r2SCAN meta-GGA run on MnNb4S8 (P6_3/mmc, no. 194) finished: ⟨V_Bader⟩(Mn) = 10.9 Å^3, ⟨V_Bader⟩(Nb) = 13.0 Å^3, ⟨V_Bader⟩(S) = 22.6 Å^3
r2SCAN+rVV10 run on CdBeTe2 (Pna21) finished: ⟨V_Bader⟩(Cd) = 23.5 Å^3, ⟨V_Bader⟩(Be) = 3.1 Å^3, ⟨V_Bader⟩(Te) = 42.3 Å^3
r2SCAN meta-GGA run on YIn8 (I4/mmm, no. 139) finished: ⟨V_Bader⟩(Y) = 18.4 Å^3, ⟨V_Bader⟩(In) = 26.6 Å^3
r2SCAN meta-GGA run on Mn14FeGa (Cmmm, no. 65) finished: ⟨V_Bader⟩(Mn) = 14.1 Å^3, ⟨V_Bader⟩(Fe) = 14.4 Å^3, ⟨V_Bader⟩(Ga) = 16.3 Å^3
r2SCAN+rVV10 run on MgSb2Se4 (Cmc21) finished: ⟨V_Bader⟩(Mg) = 6.1 Å^3, ⟨V_Bader⟩(Sb) = 24.5 Å^3, ⟨V_Bader⟩(Se) = 33.3 Å^3
r2SCAN+rVV10 run on C18H14I2N2O2 (P-1) finished: ⟨V_Bader⟩(C) = 10.6 Å^3, ⟨V_Bader⟩(H) = 5.6 Å^3, ⟨V_Bader⟩(O) = 16.9 Å^3, ⟨V_Bader⟩(N) = 15.5 Å^3, ⟨V_Bader⟩(I) = 44.1 Å^3
r2SCAN meta-GGA run on Er2Au2In (P4/mbm, no. 127) finished: ⟨V_Bader⟩(Er) = 15.8 Å^3, ⟨V_Bader⟩(Au) = 27.2 Å^3, ⟨V_Bader⟩(In) = 27.1 Å^3
r2SCAN meta-GGA run on YZnAsO (R-3m, no. 166) finished: ⟨V_Bader⟩(Y) = 13.9 Å^3, ⟨V_Bader⟩(Zn) = 13.7 Å^3, ⟨V_Bader⟩(As) = 26.6 Å^3, ⟨V_Bader⟩(O) = 15.4 Å^3
r2SCAN meta-GGA run on PaTeClO6 (Imma, no. 74) finished: ⟨V_Bader⟩(Pa) = 16.5 Å^3, ⟨V_Bader⟩(Te) = 8.4 Å^3, ⟨V_Bader⟩(Cl) = 30.3 Å^3, ⟨V_Bader⟩(O) = 15.8 Å^3
r2SCAN meta-GGA run on CrRh5As (P4/mmm, no. 123) finished: ⟨V_Bader⟩(Cr) = 9.6 Å^3, ⟨V_Bader⟩(Rh) = 15.5 Å^3, ⟨V_Bader⟩(As) = 13.6 Å^3
r2SCAN meta-GGA run on LaNiPdSnSb (P4/nmm, no. 129) finished: ⟨V_Bader⟩(La) = 22.8 Å^3, ⟨V_Bader⟩(Ni) = 15.2 Å^3, ⟨V_Bader⟩(Pd) = 22.6 Å^3, ⟨V_Bader⟩(Sn) = 22.2 Å^3, ⟨V_Bader⟩(Sb) = 24.5 Å^3
r2SCAN meta-GGA run on YAlB4 (Cmmm, no. 65) finished: ⟨V_Bader⟩(Y) = 12.9 Å^3, ⟨V_Bader⟩(Al) = 4.9 Å^3, ⟨V_Bader⟩(B) = 10.9 Å^3
r2SCAN+U run on NaAgCrCl6 (C2, no. 5) finished: ⟨V_Bader⟩(Na) = 9.9 Å^3, ⟨V_Bader⟩(Ag) = 16.8 Å^3, ⟨V_Bader⟩(Cr) = 9.2 Å^3, ⟨V_Bader⟩(Cl) = 29.9 Å^3
r2SCAN meta-GGA run on La2In8Al (P4/mmm) finished: ⟨V_Bader⟩(La) = 23.9 Å^3, ⟨V_Bader⟩(In) = 28.6 Å^3, ⟨V_Bader⟩(Al) = 15.8 Å^3
r2SCAN meta-GGA run on LaRuGe (P4/nmm, no. 129) finished: ⟨V_Bader⟩(La) = 25.8 Å^3, ⟨V_Bader⟩(Ru) = 18.4 Å^3, ⟨V_Bader⟩(Ge) = 22.4 Å^3
r2SCAN meta-GGA run on La3Rh4Bi2Sb2 (P-3m1, no. 164) finished: ⟨V_Bader⟩(La) = 21.7 Å^3, ⟨V_Bader⟩(Rh) = 23.5 Å^3, ⟨V_Bader⟩(Bi) = 27.2 Å^3, ⟨V_Bader⟩(Sb) = 26.5 Å^3
r2SCAN meta-GGA run on ordered YAs0.75P0.25 (Cmmm, no. 65) finished: ⟨V_Bader⟩(Y) = 15.4 Å^3, ⟨V_Bader⟩(As) = 33.4 Å^3, ⟨V_Bader⟩(P) = 32.1 Å^3
r2SCAN meta-GGA run on Y4Ru2Zn (R-3m) finished: ⟨V_Bader⟩(Y) = 17.3 Å^3, ⟨V_Bader⟩(Ru) = 34.4 Å^3, ⟨V_Bader⟩(Zn) = 21.3 Å^3
r2SCAN+rVV10 run on C3H9AlCl2OSi (P2_1/c, no. 14) finished: ⟨V_Bader⟩(Al) = 4.1 Å^3, ⟨V_Bader⟩(H) = 7.4 Å^3, ⟨V_Bader⟩(Si) = 4.2 Å^3, ⟨V_Bader⟩(C) = 15.0 Å^3, ⟨V_Bader⟩(O) = 16.5 Å^3, ⟨V_Bader⟩(Cl) = 36.7 Å^3
r2SCAN meta-GGA run on ScAm(BO3)2 (R-3, no. 148) finished: ⟨V_Bader⟩(Sc) = 8.3 Å^3, ⟨V_Bader⟩(Am) = 17.9 Å^3, ⟨V_Bader⟩(B) = 1.6 Å^3, ⟨V_Bader⟩(O) = 14.2 Å^3
r2SCAN meta-GGA run on Ni4AlAs3 (P-6m2, no. 187) finished: ⟨V_Bader⟩(Ni) = 13.1 Å^3, ⟨V_Bader⟩(Al) = 6.8 Å^3, ⟨V_Bader⟩(As) = 17.5 Å^3
r2SCAN meta-GGA run on LaYCo2Ge4 (Amm2) finished: ⟨V_Bader⟩(La) = 21.1 Å^3, ⟨V_Bader⟩(Y) = 15.9 Å^3, ⟨V_Bader⟩(Co) = 14.4 Å^3, ⟨V_Bader⟩(Ge) = 20.4 Å^3
r2SCAN meta-GGA run on ordered Mg0.7Zn0.3 (P6_3mc, no. 186) finished: ⟨V_Bader⟩(Mg) = 11.7 Å^3, ⟨V_Bader⟩(Zn) = 39.9 Å^3
r2SCAN meta-GGA run on Y4Cu2AgAl (R-3m) finished: ⟨V_Bader⟩(Y) = 17.2 Å^3, ⟨V_Bader⟩(Cu) = 25.5 Å^3, ⟨V_Bader⟩(Ag) = 30.6 Å^3, ⟨V_Bader⟩(Al) = 29.2 Å^3
r2SCAN meta-GGA run on YbCuW2O8 (P2/c) finished: ⟨V_Bader⟩(Yb) = 12.8 Å^3, ⟨V_Bader⟩(Cu) = 10.8 Å^3, ⟨V_Bader⟩(W) = 9.1 Å^3, ⟨V_Bader⟩(O) = 13.0 Å^3
r2SCAN+rVV10 run on ScCl4 (C2/m) finished: ⟨V_Bader⟩(Sc) = 9.5 Å^3, ⟨V_Bader⟩(Cl) = 30.8 Å^3
r2SCAN+rVV10 run on NiInTe2 (I-42d) finished: ⟨V_Bader⟩(Ni) = 16.5 Å^3, ⟨V_Bader⟩(In) = 25.3 Å^3, ⟨V_Bader⟩(Te) = 36.3 Å^3
r2SCAN meta-GGA run on ordered Ba0.5Ca0.5CuP (P-3m1, no. 164) finished: ⟨V_Bader⟩(Ba) = 25.7 Å^3, ⟨V_Bader⟩(Ca) = 13.2 Å^3, ⟨V_Bader⟩(Cu) = 16.5 Å^3, ⟨V_Bader⟩(P) = 26.1 Å^3
r2SCAN meta-GGA run on RbPaIrO6 (Imma, no. 74) finished: ⟨V_Bader⟩(Rb) = 31.1 Å^3, ⟨V_Bader⟩(Pa) = 15.9 Å^3, ⟨V_Bader⟩(Ir) = 10.5 Å^3, ⟨V_Bader⟩(O) = 16.0 Å^3
r2SCAN+rVV10 run on YSnOSe2 (P4/nmm) finished: ⟨V_Bader⟩(Y) = 13.5 Å^3, ⟨V_Bader⟩(Sn) = 21.1 Å^3, ⟨V_Bader⟩(O) = 12.4 Å^3, ⟨V_Bader⟩(Se) = 32.0 Å^3
r2SCAN meta-GGA run on YPdGe2 (Cmcm) finished: ⟨V_Bader⟩(Y) = 16.1 Å^3, ⟨V_Bader⟩(Pd) = 20.9 Å^3, ⟨V_Bader⟩(Ge) = 20.2 Å^3
r2SCAN meta-GGA run on YPd6Cu (P4/mmm) finished: ⟨V_Bader⟩(Y) = 12.9 Å^3, ⟨V_Bader⟩(Pd) = 16.9 Å^3, ⟨V_Bader⟩(Cu) = 11.6 Å^3